AsTeS2 (#1) by r2SCAN+rVV10 shifted to the HSE06 gap => refractive index at 589 nm for light polarized at 5° to b 2.20, index of refraction at 589 nm along a principal axis tilted 14° from a 2.78, principal refractive index at 589 nm (axis nearly normal to the ab plane) 3.31
C10H8CoN14 (#15) by r2SCAN+rVV10 shifted to the HSE06 gap => n(589 nm) at 12° from c 1.73, index of refraction at 589 nm along a principal axis tilted 18° from a 1.78, real part of the refractive index for E ∥ b at 589 nm 1.87
CsYGeCl6 (#149) by r2SCAN+rVV10 shifted to the HSE06 gap => ordinary-ray index of refraction at a wavelength of 589 nm 1.81, refractive index n in the crystallographic c direction at λ = 589 nm 1.77
potassium sodium magnesium hydride KNaMgH4 (#63) by r2SCAN shifted to the HSE06 gap => refractive index along the a axis at 589 nm 1.76, real part of the refractive index for E ∥ b at 589 nm 1.77, refractive index n in the crystallographic c direction at λ = 589 nm 1.76
Hf2ON2 (#1) by r2SCAN shifted to the HSE06 gap => index of refraction at 589 nm along a principal axis tilted 53° from a 2.55, refractive index at 589 nm for light polarized at 40° to b 2.58, n(589 nm) at 39° from c 2.59
nickel rhodium fluoride NiRhF6 (#148) by r2SCAN+U shifted to the HSE06 gap => ordinary-ray index of refraction at a wavelength of 589 nm 2.01, refractive index n in the crystallographic c direction at λ = 589 nm 2.16
sodium bismuth fluoride NaBiF6 (#148) by r2SCAN shifted to the HSE06 gap => ordinary-ray index of refraction at a wavelength of 589 nm 1.49, refractive index n in the crystallographic c direction at λ = 589 nm 1.50
YCuOS (#59) by r2SCAN shifted to the HSE06 gap => refractive index along the a axis at 589 nm 2.49, real part of the refractive index for E ∥ b at 589 nm 2.44, refractive index n in the crystallographic c direction at λ = 589 nm 2.44
strontium aluminum arsenide Sr5Al2As6 (#55) by r2SCAN+rVV10 shifted to the HSE06 gap => refractive index along the a axis at 589 nm 3.30, real part of the refractive index for E ∥ b at 589 nm 3.45, refractive index n in the crystallographic c direction at λ = 589 nm 3.55
RbScTiBr6 (C2/c) by r2SCAN+U+rVV10 shifted to the HSE06 gap => refractive index n in the crystallographic c direction at λ = 589 nm 1.85, refractive index along the a axis at 589 nm 1.96, real part of the refractive index for E ∥ b at 589 nm 1.98
C16H16Br2O4S2 (#15) by r2SCAN+rVV10 shifted to the HSE06 gap => n(589 nm) for E ⊥ bc 1.68, real part of the refractive index for E ∥ b at 589 nm 1.85, refractive index n in the crystallographic c direction at λ = 589 nm 1.91
gallium uranium chloride Ga2UCl6 (#14) by r2SCAN+U shifted to the HSE06 gap => real part of the refractive index for E ∥ b at 589 nm 1.88, principal refractive index at 589 nm (axis nearly normal to the ab plane) 1.90, index of refraction at 589 nm along a principal axis tilted 5° from a 1.92